## Si(NCO)₄/α-cristobalite SiO₂(101), single-silanol density 4.9 nm⁻², adsorbed as the whole molecule, 0.61 per square nanometre
rev-vdW-DF2//r2SCAN+rVV10 results
remark: the same calculation in r2SCAN+rVV10 missed its lab check
adsorption energy (negative if bound): -0.71 eV

## H₂S adsorbed on F-terminated Si(100)-(2×1) with one F per dimer atom, adsorbed as the whole molecule, 0.85 per square nanometre
RPA@PBEsol//r2SCAN+rVV10 results
remark: not checked against measurements
adsorption energy (negative if bound): -0.19 eV